DFT results

compound; space group; theory; result
NaTlRuBr6; C2, no. 5; r2SCAN+rVV10; "electron density of states mass 9.5 m_e; effective density of conduction states at 300 K 7.3e+20 per cm³; distance to the next conduction band of its spin 0.00 eV; hole mass 4.4 m_e; hole density of states mass 4.1 m_e; effective density of valence states at 300 K 2e+20 per cm³"
EuTiO3Br; C2/m; r²SCAN; "electron density of states mass 4.8 m_e; effective density of conduction states at 300 K 2.7e+20 per cm³; distance to the next conduction band of its spin 0.01 eV; distance to the conduction bottom of the other spin 2.82 eV; hole mass 3.7 m_e; hole density of states mass 4.5 m_e"
Mg2AlVO6; R3, no. 146; r²SCAN; "electron density of states mass 16 m_e; effective density of conduction states at 300 K 1.7e+21 per cm³; distance to the next conduction band 0.06 eV; hole mass 2.4 m_e; hole density of states mass 3.5 m_e; effective density of valence states at 300 K 1.6e+20 per cm³"
barium zirconium sulfide; P63/mmc, no. 194; r2SCAN+rVV10; "electron density of states mass 0.16 m_e; effective density of conduction states at 300 K 1.7e+18 per cm³; distance to the next conduction band 1.82 eV; hole mass 1.1 m_e; hole density of states mass 1.5 m_e; effective density of valence states at 300 K 4.6e+19 per cm³"
Pb2CdTeO6; C2/c, no. 15; r²SCAN; "electron density of states mass 0.94 m_e; effective density of conduction states at 300 K 2.3e+19 per cm³; distance to the next conduction band 0.67 eV; hole mass 2.6 m_e; hole density of states mass 8.3 m_e; effective density of valence states at 300 K 6e+20 per cm³"
Li2CaPuCl8; P-1, no. 2; r2SCAN+rVV10; "electron density of states mass 13 m_e; effective density of conduction states at 300 K 1.2e+21 per cm³; distance to the next conduction band of its spin 0.34 eV; distance to the conduction bottom of the other spin 1.03 eV; hole mass 7.2 m_e; hole density of states mass 4.6 m_e"
CuMnInSe3; Cm, no. 8; r2SCAN+rVV10; "electron density of states mass 0.16 m_e; effective density of conduction states at 300 K 1.5e+18 per cm³; distance to the next conduction band of its spin 0.88 eV; hole mass 0.92 m_e; hole density of states mass 3.2 m_e; effective density of valence states at 300 K 1.4e+20 per cm³"
Sr3ThS7; Imm2, no. 44; r2SCAN+rVV10; "electron density of states mass 2.0 m_e; effective density of conduction states at 300 K 7.3e+19 per cm³; distance to the next conduction band 0.81 eV; hole mass 1.3 m_e; hole density of states mass 2.9 m_e; effective density of valence states at 300 K 1.2e+20 per cm³"